Calculated properties

With PBEsol+SOC, we obtain for tetragonal CaMnSb$_{2}$ (calcium manganese antimonide) in P4/nmm (remark: not the ground state) a magnetization M of 0.78 μ_B/atom.
Calculations on tetragonal intermetallic Fe$_{2}$PtNi in I4/mmm with DFT-r2SCAN yield a magnetization M of 1.76 μ_B/atom.